DFT results

compound & space group & system & theory & mean atomic volume [Å³ per atom] \\
\hline
ordered Mo0.25W0.75Rh2 & Cm & Imm2 atomic arrangement & PBEsol & 14.0 \\
rhenium(VI) chloride & P-31m & under biaxial strain of -2% in the (0001) plane & rev-vdW-DF2 & 22.8 \\